First-principles data

Formula, Space group, System, Functional, Result
hafnium tantalum tin telluride HfTaSnTe6, P3m1, -3% strain applied along the [1-100] axis, r²SCAN+D3(BJ), mean strain normal to the load axis 0.815 %
SnZnAg2S3Te, Cm, ordered Cm structure with 50% unlike-atom pairs, DFT (PBEsol), volume per atom 24 Å³/atom